Simulation summary

We ran LAK on r2SCAN geometries on a Zn atom (bonded to 3 O; 3.01 Å from the defect) at interstitial H (charge +1; as a hydroxyl; nearest metals In at 2.8 Å, In at 2.8 Å, Ga at 2.8 Å, In at 2.9 Å and Ga at 2.9 Å) in low-density amorphous InGaZnO4 (4.75 g/cm³) (remark: such values missed their lab check; a learned potential made the glass) and found that its nuclear quadrupole coupling constant C_Q of ⁶⁷Zn is 51.0 MHz.